* L21 MgNi$_2$Sn, isolated Rh solute atom: r2SCAN meta-GGA (remark: it replaces Ni) heat of solution at saturation 0.12 eV, change of volume 3.3 Å³ per solute atom
* Fe6 Ga6 Mn1 in Immm, isolated Mo solute atom: r2SCAN meta-GGA (remark: it replaces Mn) heat of solution at saturation 0.69 eV, change of volume -1.2 Å³ per solute atom